{"compound": "Au3CuIn4", "space_group": "P2/m", "method": "GGA-PBEsol", "formation energy [eV per atom]": -0.18}
{"compound": "lanthanum iridium gallium antimonide (La2Ir2Ga3Sb3)", "space_group": "#8", "method": "GGA-PBE", "formation energy [eV per atom]": -0.63}
{"compound": "Pb3STe2", "space_group": "#164", "method": "WC", "formation energy [eV per atom]": -0.47}
{"compound": "potassium bismuth hafnium selenide (KBiHf2Se6)", "space_group": "#123", "method": "r²SCAN", "formation energy [eV per atom]": -0.97}
{"compound": "In5Al2N5Sb2", "space_group": "R3m", "method": "TPSS", "remark": "doubtful: it includes the strain energy of another functional's geometry", "formation energy [eV per atom]": -0.01}
{"compound": "mercury beryllium sulfide (HgBeS2)", "space_group": "#156", "method": "GGA-PBEsol", "formation energy [eV per atom]": -0.49}
{"compound": "tungsten palladium nickel silicide (WPd2NiSi2)", "space_group": "#156", "method": "PET-OMat-S (machine-learned potential)", "formation energy [eV per atom]": -0.22}
{"compound": "silver copper antimonide (Ag3Cu3Sb2)", "space_group": "#25", "method": "PBE+SOC", "remark": "doubtful: it includes the strain energy of another functional's geometry", "formation energy [eV per atom]": 0.20}
{"compound": "LaPdGa6", "space_group": "P4/mmm", "method": "MACE-MPA-0 (machine-learned potential)", "formation energy [eV per atom]": -0.55}
{"compound": "ordered Sn0.25Si0.75O2", "space_group": "#71", "method": "GGA-PBE", "formation energy [eV per atom]": -2.25}
{"compound": "Pb2SO5", "space_group": "#12", "method": "MACE-MPA-0 (machine-learned potential)", "formation energy [eV per atom]": -1.57, "measured": "formation enthalpy = -1182 kJ/mol (lanarkite, 298 K)"}
{"compound": "chromium cobalt silver oxide (Cr3CoAg3O8)", "space_group": "#12", "method": "PBE+U", "formation energy [eV per atom]": -1.54}
{"compound": "titanium aluminum carbide (Ti3Al3C5)", "space_group": "#194", "method": "rev-vdW-DF2", "remark": "doubtful: it includes the strain energy of another functional's geometry", "formation energy [eV per atom]": -0.56}
{"compound": "tetragonal TlS", "space_group": "#140", "method": "DFT-LDA", "formation energy [eV per atom]": -0.27, "measured": "formation enthalpy = -52.72 kJ/mol (298 K)"}
{"compound": "Ge2SSe", "space_group": "R-3m", "method": "GGA-PBE", "formation energy [eV per atom]": -0.22}
{"compound": "silver aluminum sulfide (AgAl5S8)", "space_group": "#216", "method": "GGA-PBE", "formation energy [eV per atom]": -0.96}